DFT results

Crystal	Symmetry	Functional	Formation energy [eV per atom]	experiment
TiSnO4	Pc	r²SCAN	-2.58	-
gallium	Cmmm	r²SCAN	0.13	-
KNiF5	Pna21	r²SCAN	-2.19	-
monazite-type yttrium phosphate	-	r²SCAN	-3.27	-
Be4SeO7	F-43m	r²SCAN	-2.10	-
bismuth indium oxide Bi$_2$InO$_6$	P4$_2$/mnm	r²SCAN	-1.21	-
V4Be2C5	P-3m1	r²SCAN	-0.45	-
Ge$_2$B$_2$As$_4$O$_{13}$	Pba2	HSE06	-1.63	-
SnGe$_2$O$_6$	P4$_2$/mnm	HSE06	-1.66	-
NH$_4$AlGeO$_4$	Pna2$_1$	r²SCAN	-1.53	-
zirconium sulfide Zr$_3$S$_4$	I4$_1$32	r²SCAN	-1.78	-
dysprosium aluminum carbide DyAl$_2$C$_2$	P$\bar{3}$m1	r²SCAN	-0.44	-
tungsten dioxide	Fm$\bar{3}$m	r²SCAN+U	-2.03	WO2 (P21/c): formation enthalpy = -589.5 kJ/mol (298.15 K)
BiMgSbO6	P42nm	r²SCAN	-1.67	-
Mg$_2$SiB$_2$	P$\bar{6}$m2	r²SCAN	-0.04	-
LaSi$_3$N$_5$	P2$_1$2$_1$2$_1$	r²SCAN	-1.48	-